Simulation summary

Calculations on Ni4Pd (Immm) with r2SCAN+rVV10 yield a magnetization M of 0.69 μ_B/atom.